Ga6SnZn in P4/mmm by r2SCAN => unscreened Drude plasma energy 10.71 eV, smallest principal Drude plasma energy ħω_p 10.55 eV, energy of the lowest-lying plasmon 13.62 eV, localised surface plasmon Q factor (−ε1/ε2) for 633 nm light 2.8, solar absorptance at zero transmittance 8 %, light transmittance τv of a 10 nm layer 9 %